{"formula": "Si(100)-2×1 fully covered by Cl-Si-Si-Cl dimers", "case": "one impact of a neutral 25 eV He atom, normal incidence, aimed 0.1 Å from the highest Si atom, on a line passing 0.75 Å from an Cl 1.9 Å above the top and 0.10 Å from an Si at the top, slab at 0 K", "xc": "r²SCAN molecular dynamics", "remark": "not checked against measurements; one trajectory, not a mean", "kinetic energy of the reflected He [eV]": 9.60, "share of its energy that the reflected He keeps [%]": 38.4, "exit angle of the reflected He (from the normal) [degrees]": 20, "scattering angle of the reflected He (from its incident direction) [degrees]": 160}